Computed values

Crystal; Space group; Case; measured; Theory; Result
DyCuW2O8; P2/c; -; -; DFT (r2SCAN); "D_calc 8.23 g/cc; signed distance to the hull of all other phases (positive above) 14 meV per atom"
Mg2PdCu3; R-3m; -; -; DFT (r2SCAN); "D_calc 6.51 g/cc; signed distance to the hull of all other phases (positive above) 34 meV per atom; cohesive energy (E_coh) 3.47 eV/atom; density of states at the Fermi level 0.28 per eV per atom"
rock-salt SnSb; Fm-3m; -; density = 6.94 g/cm³ (B1); r2SCAN+rVV10; "D_calc 7.02 g/cc; signed distance to the hull of all other phases (positive above) 6 meV per atom; cohesive energy (E_coh) 3.14 eV/atom; density of states at the Fermi level 0.37 per eV per atom"
tetragonal rubidium mercury tin telluride (Rb2HgSnTe4); I-42m; -; -; r2SCAN+rVV10; "D_calc 5.80 g/cc; signed distance to the hull of all other phases (positive above) -28 meV per atom; cohesive energy (E_coh) 2.69 eV/atom"
monoclinic magnesium cadmium telluride (MgCd2Te3); Cc; -; -; r2SCAN+rVV10; "D_calc 5.12 g/cc; signed distance to the hull of all other phases (positive above) 2 meV per atom; cohesive energy (E_coh) 2.68 eV/atom"
VOBr; Pmmn; -; density = 4.53 g/cm³ (X-ray density); r2SCAN+rVV10; "D_calc 4.54 g/cc; signed distance to the hull of all other phases (positive above) 17 meV per atom; cohesive energy (E_coh) 5.09 eV/atom"
tetragonal Cu3PSe4; I-42m; -; -; r2SCAN+rVV10; "D_calc 5.53 g/cc; signed distance to the hull of all other phases (positive above) -16 meV per atom; cohesive energy (E_coh) 3.54 eV/atom"
rhombohedral bismuth indium selenide (BiInSe3); R3m; -; -; rev-vdW-DF2; "D_calc 6.83 g/cc; signed distance to the hull of all other phases (positive above) 0 meV per atom"
trigonal titanium vanadium oxide (Ti2V4O9); P-3c1; -; -; r2SCAN+U+rVV10; "D_calc 4.80 g/cc; signed distance to the hull of all other phases (positive above) -11 meV per atom"
triclinic BaCa11O12F12; P1; -; -; DFT (r2SCAN); "D_calc 3.40 g/cc; signed distance to the hull of all other phases (positive above) 29 meV per atom; cohesive energy (E_coh) 5.10 eV/atom"
cubic calcium beryllium oxide (Ca12Be17O29); F-43m; -; -; DFT (r2SCAN); "D_calc 2.68 g/cc; signed distance to the hull of all other phases (positive above) 21 meV per atom; cohesive energy (E_coh) 6.02 eV/atom"
tetragonal hafnium titanium antimonide (HfTi3Sb2); I4mm; -; -; DFT (r2SCAN); "D_calc 8.01 g/cc; signed distance to the hull of all other phases (positive above) 17 meV per atom; cohesive energy (E_coh) 4.80 eV/atom; density of states at the Fermi level 0.66 per eV per atom"
trigonal CaAs2O6; P-31m; -; -; DFT (r2SCAN); "D_calc 4.58 g/cc; signed distance to the hull of all other phases (positive above) -79 meV per atom; cohesive energy (E_coh) 4.67 eV/atom"
orthorhombic intermetallic Ba3Pt4Bi4; Immm; -; -; DFT (r2SCAN); "D_calc 10.43 g/cc; signed distance to the hull of all other phases (positive above) 29 meV per atom; cohesive energy (E_coh) 4.22 eV/atom; density of states at the Fermi level 0.40 per eV per atom"
orthorhombic magnesium zinc telluride (MgZn3Te4); Pmn21; -; -; r2SCAN+rVV10; "D_calc 5.14 g/cc; signed distance to the hull of all other phases (positive above) 16 meV per atom; cohesive energy (E_coh) 2.73 eV/atom"
orthorhombic lutetium iridium silicide (LuIrSi); Pnma; -; -; DFT (r2SCAN); "D_calc 12.87 g/cc; signed distance to the hull of all other phases (positive above) -86 meV per atom; cohesive energy (E_coh) 6.56 eV/atom; density of states at the Fermi level 0.28 per eV per atom"
orthorhombic sodium manganese arsenide (Na2MnAs2); Ibam; -; -; DFT (r2SCAN); "D_calc 3.48 g/cc; signed distance to the hull of all other phases (positive above) 158 meV per atom; cohesive energy (E_coh) 2.68 eV/atom; density of states at the Fermi level 0.32 per eV per atom"
InAl35As36; P-3m1; no spin; -; DFT (r2SCAN); "D_calc 4.75 g/cc; cohesive energy (E_coh) 3.51 eV/atom; density of states at the Fermi level 0.153 per eV per atom"
orthorhombic titanium telluride (Ti2Te); Pnma; -; -; DFT (r2SCAN); "D_calc 6.47 g/cc; signed distance to the hull of all other phases (positive above) 60 meV per atom; cohesive energy (E_coh) 4.41 eV/atom; density of states at the Fermi level 0.54 per eV per atom"
Tl2ThTe3; P21/m; -; -; r2SCAN+rVV10; "D_calc 7.60 g/cc; signed distance to the hull of all other phases (positive above) 19 meV per atom; cohesive energy (E_coh) 4.00 eV/atom"
Tl2SbSe; P4/mmm; -; -; r2SCAN+rVV10; "D_calc 9.06 g/cc; signed distance to the hull of all other phases (positive above) 202 meV per atom; cohesive energy (E_coh) 2.67 eV/atom; density of states at the Fermi level 0.38 per eV per atom"
monoclinic platinum boride (Pt5B2); C2/c; -; -; r2SCAN+rVV10; "D_calc 18.47 g/cc; signed distance to the hull of all other phases (positive above) 60 meV per atom; cohesive energy (E_coh) 6.36 eV/atom; density of states at the Fermi level 0.30 per eV per atom"
Zr4RhAg; P4/mmm; -; -; DFT (r2SCAN); "D_calc 7.83 g/cc; signed distance to the hull of all other phases (positive above) -3 meV per atom; cohesive energy (E_coh) 5.53 eV/atom; density of states at the Fermi level 0.60 per eV per atom"
Pd3Se4; R-3m; -; -; vdW-DF-cx; "D_calc 7.90 g/cc; signed distance to the hull of all other phases (positive above) 38 meV per atom; density of states at the Fermi level 0.37 per eV per atom"
triclinic CuAg2SbO4; P1; -; -; DFT (r2SCAN); "D_calc 6.65 g/cc; signed distance to the hull of all other phases (positive above) 240 meV per atom; cohesive energy (E_coh) 3.59 eV/atom"
triclinic hafnium tungsten oxide (Hf15WO32); P1; -; -; DFT (r2SCAN); "D_calc 10.53 g/cc; signed distance to the hull of all other phases (positive above) 45 meV per atom; cohesive energy (E_coh) 7.70 eV/atom"
cubic yttrium gallium carbide (Y3GaC); Pm-3m; -; -; DFT (r2SCAN); "D_calc 5.06 g/cc; signed distance to the hull of all other phases (positive above) 8 meV per atom; cohesive energy (E_coh) 5.17 eV/atom; density of states at the Fermi level 0.07 per eV per atom"
tetragonal Y2BC2; I4/mmm; -; -; r2SCAN+rVV10; "D_calc 4.92 g/cc; signed distance to the hull of all other phases (positive above) -1 meV per atom; cohesive energy (E_coh) 6.70 eV/atom; density of states at the Fermi level 0.46 per eV per atom"
Sc3AsTe3; P21/m; -; -; DFT (r2SCAN); "D_calc 5.19 g/cc; signed distance to the hull of all other phases (positive above) 52 meV per atom; cohesive energy (E_coh) 4.54 eV/atom; density of states at the Fermi level 0.10 per eV per atom"
orthorhombic Cu2Tl2GeTe4; Fmm2; -; -; DFT (r2SCAN); "D_calc 7.31 g/cc; signed distance to the hull of all other phases (positive above) 31 meV per atom; cohesive energy (E_coh) 2.96 eV/atom"
hexagonal intermetallic YPt2Al; P63/mmc; -; -; DFT (r2SCAN); "D_calc 11.27 g/cc; signed distance to the hull of all other phases (positive above) 18 meV per atom; cohesive energy (E_coh) 6.03 eV/atom; density of states at the Fermi level 0.49 per eV per atom"
Na2VO3; Pnma; -; -; DFT (r2SCAN); "D_calc 3.31 g/cc; signed distance to the hull of all other phases (positive above) 29 meV per atom; cohesive energy (E_coh) 4.89 eV/atom"